{"compound": "cluster of 2 Ru atoms on α-cristobalite SiO₂(101) terminated by 2.4 OSi(CH3)3 and 2.4 OH groups per square nanometer", "system": "unreacted with the surface", "method": "HSE06+D3(BJ)//r2SCAN+rVV10", "remark": "the same calculation in r2SCAN+rVV10 missed its lab check; may include a change of the surface itself; an atom lies within the surface; rests on an intact structure that is metastable against reacting with the surface; the flat form isn't level", "total energy difference, heaped or upright configuration minus flat-lying configuration [eV]": 0.19}